DFT results

Task: estimate the r2SCAN+rVV10 result for H at the S position (H_S) in orthorhombic Sb₂S₃ (substitutional on Wyckoff letter c (multiplicity 4), antimony coordination number 3, mean neighbour distance 2.75 Å).
Answer: Bader charge of the H atom (defect charge +1) -0.35 e and Bader charge of the H atom (defect charge -1) -0.36 e

Task: estimate the DFT-PBEsol result for H_i in an a-Ta₂O₅ stack between TiN(001) electrodes with 5.2 O/nm² in excess (within the electrode, d = 3.3 Å from interface 1, 8.6×10¹³ cm^-2) (remark: one site in one model).
Answer: Bader charge of the H atom -0.34 e